Computed values

## ZnS$_{0.875}$Se$_{0.125}$–Al$_{0.75}$Ga$_{0.25}$P heterointerface on a (110) AlP substrate
HSE06 + spin-orbit coupling results
remark: this method failed a lab check: barrier for electrons
conduction band discontinuity ΔE$_{c}$ (positive if higher in Al$_{0.75}$Ga$_{0.25}$P): -0.162 eV

## InAs–In$_{0.125}$Ga$_{0.875}$Sb heterointerface on a (001) GaSb substrate
HSE06 + spin-orbit coupling results
conduction band discontinuity ΔE$_{c}$ (positive if higher in In$_{0.125}$Ga$_{0.875}$Sb): 0.807 eV
valence band discontinuity ΔE$_{v}$ (positive if higher in InAs): -0.616 eV
calculated band gap of InAs: 0.263 eV
calculated band gap of In$_{0.125}$Ga$_{0.875}$Sb: 0.453 eV

## Hg$_{0.6875}$Mg$_{0.3125}$Te–CdTe heterointerface on a (001) CdTe substrate
HSE06 + spin-orbit coupling results
conduction band discontinuity ΔE$_{c}$ (positive if higher in CdTe): 0.574 eV
valence band discontinuity ΔE$_{v}$ (positive if higher in Hg$_{0.6875}$Mg$_{0.3125}$Te): 0.168 eV
calculated band gap of Hg$_{0.6875}$Mg$_{0.3125}$Te: 0.524 eV
calculated band gap of CdTe: 1.266 eV

## In$_{0.0625}$Al$_{0.4375}$Ga$_{0.5}$N–In$_{0.1875}$Ga$_{0.8125}$N heterointerface on a (10−10) GaN substrate
HSE06 + spin-orbit coupling results
conduction band discontinuity ΔE$_{c}$ (positive if higher in In$_{0.1875}$Ga$_{0.8125}$N): -0.758 eV
calculated band gap of In$_{0.0625}$Al$_{0.4375}$Ga$_{0.5}$N: 3.730 eV
calculated band gap of In$_{0.1875}$Ga$_{0.8125}$N: 2.484 eV

## Si–Si$_{0.625}$Ge$_{0.375}$ heterointerface on a (001) Si substrate
HSE06 + spin-orbit coupling results
conduction band discontinuity ΔE$_{c}$ (positive if higher in Si$_{0.625}$Ge$_{0.375}$): 0.125 eV
valence band discontinuity ΔE$_{v}$ (positive if higher in Si): -0.392 eV
calculated band gap of Si: 1.123 eV
calculated band gap of Si$_{0.625}$Ge$_{0.375}$: 0.856 eV

## In0.6875Ga0.3125P/In0.3125Ga0.6875As0.1875P0.8125 on GaAs(001)
HSE06 + spin-orbit coupling results
conduction band discontinuity ΔE$_{c}$ (positive if higher in In$_{0.3125}$Ga$_{0.6875}$As$_{0.1875}$P$_{0.8125}$): 0.180 eV
valence band discontinuity ΔE$_{v}$ (positive if higher in In$_{0.6875}$Ga$_{0.3125}$P): -0.060 eV
calculated band gap of In$_{0.6875}$Ga$_{0.3125}$P: 1.670 eV
calculated band gap of In$_{0.3125}$Ga$_{0.6875}$As$_{0.1875}$P$_{0.8125}$: 1.790 eV

## β-Al1.25In0.5Ga0.25O3/β-Al0.75Ga1.25O3 on β-Ga2O3(−201)
a dielectric-dependent hybrid + spin-orbit coupling results
conduction band discontinuity ΔE$_{c}$ (positive if higher in β-Al$_{0.75}$Ga$_{1.25}$O$_{3}$): -0.041 eV
calculated band gap of β-Al$_{1.25}$In$_{0.5}$Ga$_{0.25}$O$_{3}$: 5.586 eV
calculated band gap of β-Al$_{0.75}$Ga$_{1.25}$O$_{3}$: 5.731 eV

## AgNbO$_{3}$–Sr$_{0.5}$Ca$_{0.5}$HfO$_{3}$ heterointerface on a (001) CaZrO$_{3}$ substrate
a dielectric-dependent hybrid + spin-orbit coupling results
remark: this method failed a lab check: barrier for electrons
conduction band discontinuity ΔE$_{c}$ (positive if higher in Sr$_{0.5}$Ca$_{0.5}$HfO$_{3}$): 2.977 eV

## Si$_{0.6875}$Ge$_{0.3125}$–Si$_{0.875}$Ge$_{0.0625}$Sn$_{0.0625}$ heterointerface on a (001) Si$_{0.90625}$Ge$_{0.09375}$ substrate
HSE06 + spin-orbit coupling results
conduction band discontinuity ΔE$_{c}$ (positive if higher in Si$_{0.875}$Ge$_{0.0625}$Sn$_{0.0625}$): -0.102 eV
valence band discontinuity ΔE$_{v}$ (positive if higher in Si$_{0.6875}$Ge$_{0.3125}$): 0.029 eV
calculated band gap of Si$_{0.6875}$Ge$_{0.3125}$: 0.940 eV
calculated band gap of Si$_{0.875}$Ge$_{0.0625}$Sn$_{0.0625}$: 0.867 eV

## In$_{0.75}$Al$_{0.25}$As–InAs$_{0.875}$Sb$_{0.125}$ heterointerface on a (001) GaSb substrate
HSE06 + spin-orbit coupling results
conduction band discontinuity ΔE$_{c}$ (positive if higher in InAs$_{0.875}$Sb$_{0.125}$): -0.300 eV
valence band discontinuity ΔE$_{v}$ (positive if higher in In$_{0.75}$Al$_{0.25}$As): -0.196 eV
calculated band gap of In$_{0.75}$Al$_{0.25}$As: 0.631 eV
calculated band gap of InAs$_{0.875}$Sb$_{0.125}$: 0.135 eV

## Al$_{0.375}$Ga$_{0.625}$As$_{0.875}$Sb$_{0.125}$–Al$_{0.1875}$Ga$_{0.8125}$As heterointerface on a (001) GaAs substrate
HSE06 + spin-orbit coupling results
conduction band discontinuity ΔE$_{c}$ (positive if higher in Al$_{0.1875}$Ga$_{0.8125}$As): -0.175 eV
valence band discontinuity ΔE$_{v}$ (positive if higher in Al$_{0.375}$Ga$_{0.625}$As$_{0.875}$Sb$_{0.125}$): 0.174 eV
calculated band gap of Al$_{0.375}$Ga$_{0.625}$As$_{0.875}$Sb$_{0.125}$: 1.535 eV
calculated band gap of Al$_{0.1875}$Ga$_{0.8125}$As: 1.534 eV

## GaN–Al$_{0.375}$Ga$_{0.625}$N heterointerface on a (0001) GaN substrate
HSE06 + spin-orbit coupling results
conduction band discontinuity ΔE$_{c}$ (positive if higher in Al$_{0.375}$Ga$_{0.625}$N): 0.416 eV
calculated band gap of GaN: 3.223 eV
calculated band gap of Al$_{0.375}$Ga$_{0.625}$N: 3.881 eV

## Al0.875Ga0.125As0.3125Sb0.6875/GaAs0.5625Sb0.4375 on InP(001)
HSE06 + spin-orbit coupling results
conduction band discontinuity ΔE$_{c}$ (positive if higher in GaAs$_{0.5625}$Sb$_{0.4375}$): -0.480 eV
valence band discontinuity ΔE$_{v}$ (positive if higher in Al$_{0.875}$Ga$_{0.125}$As$_{0.3125}$Sb$_{0.6875}$): -0.147 eV
calculated band gap of Al$_{0.875}$Ga$_{0.125}$As$_{0.3125}$Sb$_{0.6875}$: 1.318 eV
calculated band gap of GaAs$_{0.5625}$Sb$_{0.4375}$: 0.690 eV

## Cd$_{0.9375}$Mg$_{0.0625}$S$_{0.1875}$Se$_{0.6875}$Te$_{0.125}$–CdSe heterointerface on a (001) GaSb substrate
HSE06 + spin-orbit coupling results
conduction band discontinuity ΔE$_{c}$ (positive if higher in CdSe): -0.122 eV
valence band discontinuity ΔE$_{v}$ (positive if higher in Cd$_{0.9375}$Mg$_{0.0625}$S$_{0.1875}$Se$_{0.6875}$Te$_{0.125}$): 0.110 eV
calculated band gap of Cd$_{0.9375}$Mg$_{0.0625}$S$_{0.1875}$Se$_{0.6875}$Te$_{0.125}$: 1.400 eV
calculated band gap of CdSe: 1.388 eV

## GaAs$_{0.4375}$P$_{0.5625}$–GaP heterointerface on a (001) GaAs$_{0.4375}$P$_{0.5625}$ substrate
HSE06 + spin-orbit coupling results
conduction band discontinuity ΔE$_{c}$ (positive if higher in GaP): -0.237 eV
valence band discontinuity ΔE$_{v}$ (positive if higher in GaAs$_{0.4375}$P$_{0.5625}$): 0.169 eV
calculated band gap of GaAs$_{0.4375}$P$_{0.5625}$: 2.023 eV
calculated band gap of GaP: 1.955 eV

## GaP$_{0.6875}$Sb$_{0.3125}$–In$_{0.125}$Ga$_{0.875}$As$_{0.625}$P$_{0.375}$ heterointerface on a (110) GaAs substrate
HSE06 + spin-orbit coupling results
conduction band discontinuity ΔE$_{c}$ (positive if higher in In$_{0.125}$Ga$_{0.875}$As$_{0.625}$P$_{0.375}$): -0.293 eV
valence band discontinuity ΔE$_{v}$ (positive if higher in GaP$_{0.6875}$Sb$_{0.3125}$): 0.297 eV
calculated band gap of GaP$_{0.6875}$Sb$_{0.3125}$: 1.477 eV
calculated band gap of In$_{0.125}$Ga$_{0.875}$As$_{0.625}$P$_{0.375}$: 1.481 eV

## ZnS$_{0.6875}$Te$_{0.3125}$–ZnSe$_{0.875}$Te$_{0.125}$ heterointerface on a (001) GaAs substrate
HSE06 + spin-orbit coupling results
conduction band discontinuity ΔE$_{c}$ (positive if higher in ZnSe$_{0.875}$Te$_{0.125}$): -0.071 eV
valence band discontinuity ΔE$_{v}$ (positive if higher in ZnS$_{0.6875}$Te$_{0.3125}$): 0.109 eV
calculated band gap of ZnS$_{0.6875}$Te$_{0.3125}$: 2.033 eV
calculated band gap of ZnSe$_{0.875}$Te$_{0.125}$: 2.072 eV

## Ge$_{0.96875}$Sn$_{0.03125}$–ZnSe heterointerface on a (110) GaAs substrate
HSE06 + spin-orbit coupling results
remark: this method failed a lab check: barrier for electrons
conduction band discontinuity ΔE$_{c}$ (positive if higher in ZnSe): 0.110 eV

## In$_{0.25}$Al$_{0.3125}$Ga$_{0.4375}$As–Al$_{0.125}$Ga$_{0.875}$As$_{0.8125}$Sb$_{0.1875}$ heterointerface on a (001) GaAs$_{0.625}$Sb$_{0.375}$ substrate
HSE06 + spin-orbit coupling results
conduction band discontinuity ΔE$_{c}$ (positive if higher in Al$_{0.125}$Ga$_{0.875}$As$_{0.8125}$Sb$_{0.1875}$): -0.047 eV
valence band discontinuity ΔE$_{v}$ (positive if higher in In$_{0.25}$Al$_{0.3125}$Ga$_{0.4375}$As): -0.283 eV
calculated band gap of In$_{0.25}$Al$_{0.3125}$Ga$_{0.4375}$As: 1.248 eV
calculated band gap of Al$_{0.125}$Ga$_{0.875}$As$_{0.8125}$Sb$_{0.1875}$: 0.918 eV

## Ba0.5Sr0.5Hf0.25Sn0.75O3/KTaO3 on KTaO3(001)
a dielectric-dependent hybrid + spin-orbit coupling results
remark: this method failed a lab check: barrier for electrons
conduction band discontinuity ΔE$_{c}$ (positive if higher in KTaO$_{3}$): -1.199 eV

## Al$_{0.4375}$Ga$_{0.5625}$Sb–Al$_{0.0625}$Ga$_{0.9375}$Sb heterointerface on a (001) Al$_{0.0625}$Ga$_{0.9375}$Sb substrate
HSE06 + spin-orbit coupling results
conduction band discontinuity ΔE$_{c}$ (positive if higher in Al$_{0.0625}$Ga$_{0.9375}$Sb): -0.324 eV
valence band discontinuity ΔE$_{v}$ (positive if higher in Al$_{0.4375}$Ga$_{0.5625}$Sb): -0.160 eV
calculated band gap of Al$_{0.4375}$Ga$_{0.5625}$Sb: 1.121 eV
calculated band gap of Al$_{0.0625}$Ga$_{0.9375}$Sb: 0.637 eV

## In$_{0.6875}$Ga$_{0.3125}$As$_{0.75}$Sb$_{0.25}$–InAs heterointerface on a (001) GaSb substrate
HSE06 + spin-orbit coupling results
conduction band discontinuity ΔE$_{c}$ (positive if higher in InAs): -0.082 eV
valence band discontinuity ΔE$_{v}$ (positive if higher in In$_{0.6875}$Ga$_{0.3125}$As$_{0.75}$Sb$_{0.25}$): 0.246 eV
calculated band gap of In$_{0.6875}$Ga$_{0.3125}$As$_{0.75}$Sb$_{0.25}$: 0.098 eV
calculated band gap of InAs: 0.263 eV

## Si$_{0.5625}$Ge$_{0.4375}$–Si$_{0.90625}$Sn$_{0.09375}$ heterointerface on a (001) Si$_{0.5}$Ge$_{0.5}$ substrate
HSE06 + spin-orbit coupling results
conduction band discontinuity ΔE$_{c}$ (positive if higher in Si$_{0.90625}$Sn$_{0.09375}$): -0.197 eV
valence band discontinuity ΔE$_{v}$ (positive if higher in Si$_{0.5625}$Ge$_{0.4375}$): 0.081 eV
calculated band gap of Si$_{0.5625}$Ge$_{0.4375}$: 0.955 eV
calculated band gap of Si$_{0.90625}$Sn$_{0.09375}$: 0.839 eV

## BiScO$_{3}$–KNbO$_{3}$ heterointerface on a (001) KTaO$_{3}$ substrate
a dielectric-dependent hybrid + spin-orbit coupling results
remark: this method failed a lab check: barrier for electrons
conduction band discontinuity ΔE$_{c}$ (positive if higher in KNbO$_{3}$): -1.266 eV

## In$_{0.375}$Al$_{0.625}$As–In$_{0.6875}$Ga$_{0.3125}$As heterointerface on a (001) InP substrate
HSE06 + spin-orbit coupling results
conduction band discontinuity ΔE$_{c}$ (positive if higher in In$_{0.6875}$Ga$_{0.3125}$As): -0.800 eV
valence band discontinuity ΔE$_{v}$ (positive if higher in In$_{0.375}$Al$_{0.625}$As): -0.333 eV
calculated band gap of In$_{0.375}$Al$_{0.625}$As: 1.611 eV
calculated band gap of In$_{0.6875}$Ga$_{0.3125}$As: 0.477 eV

## In$_{0.875}$Ga$_{0.125}$P–GaAs$_{0.625}$P$_{0.375}$ heterointerface on a (001) Al$_{0.1875}$Ga$_{0.8125}$As substrate
HSE06 + spin-orbit coupling results
conduction band discontinuity ΔE$_{c}$ (positive if higher in GaAs$_{0.625}$P$_{0.375}$): 0.325 eV
valence band discontinuity ΔE$_{v}$ (positive if higher in In$_{0.875}$Ga$_{0.125}$P): -0.220 eV
calculated band gap of In$_{0.875}$Ga$_{0.125}$P: 1.492 eV
calculated band gap of GaAs$_{0.625}$P$_{0.375}$: 1.597 eV

## In$_{0.0625}$Al$_{0.9375}$P–In$_{0.25}$Al$_{0.75}$P heterointerface on a (001) In$_{0.25}$Al$_{0.75}$P substrate
HSE06 + spin-orbit coupling results
conduction band discontinuity ΔE$_{c}$ (positive if higher in In$_{0.25}$Al$_{0.75}$P): 0.168 eV
valence band discontinuity ΔE$_{v}$ (positive if higher in In$_{0.0625}$Al$_{0.9375}$P): -0.055 eV
calculated band gap of In$_{0.0625}$Al$_{0.9375}$P: 2.082 eV
calculated band gap of In$_{0.25}$Al$_{0.75}$P: 2.195 eV

## In$_{0.25}$Ga$_{0.75}$P–Al$_{0.3125}$Ga$_{0.6875}$P heterointerface on a (110) GaP substrate
HSE06 + spin-orbit coupling results
conduction band discontinuity ΔE$_{c}$ (positive if higher in Al$_{0.3125}$Ga$_{0.6875}$P): 0.057 eV
valence band discontinuity ΔE$_{v}$ (positive if higher in In$_{0.25}$Ga$_{0.75}$P): 0.355 eV
calculated band gap of In$_{0.25}$Ga$_{0.75}$P: 1.799 eV
calculated band gap of Al$_{0.3125}$Ga$_{0.6875}$P: 2.211 eV

## Zn$_{0.3125}$Cd$_{0.6875}$Se–Cd$_{0.125}$Mg$_{0.875}$Se heterointerface on a (110) InP substrate
HSE06 + spin-orbit coupling results
conduction band discontinuity ΔE$_{c}$ (positive if higher in Cd$_{0.125}$Mg$_{0.875}$Se): 0.862 eV
valence band discontinuity ΔE$_{v}$ (positive if higher in Zn$_{0.3125}$Cd$_{0.6875}$Se): 0.729 eV
calculated band gap of Zn$_{0.3125}$Cd$_{0.6875}$Se: 1.565 eV
calculated band gap of Cd$_{0.125}$Mg$_{0.875}$Se: 3.155 eV

## KTa0.25Nb0.75O3/KTa0.5Sb0.5O3 on KTa0.5Sb0.5O3(001)
a dielectric-dependent hybrid + spin-orbit coupling results
remark: this method failed a lab check: barrier for electrons
conduction band discontinuity ΔE$_{c}$ (positive if higher in KTa$_{0.5}$Sb$_{0.5}$O$_{3}$): 1.512 eV

## β-In$_{0.5}$Ga$_{1.5}$O$_{3}$–β-Al$_{0.25}$In$_{0.25}$Ga$_{1.5}$O$_{3}$ heterointerface on a (−201) β-Al$_{0.25}$In$_{0.25}$Ga$_{1.5}$O$_{3}$ substrate
a dielectric-dependent hybrid + spin-orbit coupling results
conduction band discontinuity ΔE$_{c}$ (positive if higher in β-Al$_{0.25}$In$_{0.25}$Ga$_{1.5}$O$_{3}$): 0.240 eV
calculated band gap of β-In$_{0.5}$Ga$_{1.5}$O$_{3}$: 4.552 eV
calculated band gap of β-Al$_{0.25}$In$_{0.25}$Ga$_{1.5}$O$_{3}$: 4.949 eV

## Si$_{0.5}$Ge$_{0.5}$–Si$_{0.8125}$Ge$_{0.15625}$Sn$_{0.03125}$ heterointerface on a (110) Si$_{0.5}$Ge$_{0.5}$ substrate
HSE06 + spin-orbit coupling results
conduction band discontinuity ΔE$_{c}$ (positive if higher in Si$_{0.8125}$Ge$_{0.15625}$Sn$_{0.03125}$): -0.171 eV
valence band discontinuity ΔE$_{v}$ (positive if higher in Si$_{0.5}$Ge$_{0.5}$): 0.151 eV
calculated band gap of Si$_{0.5}$Ge$_{0.5}$: 0.991 eV
calculated band gap of Si$_{0.8125}$Ge$_{0.15625}$Sn$_{0.03125}$: 0.971 eV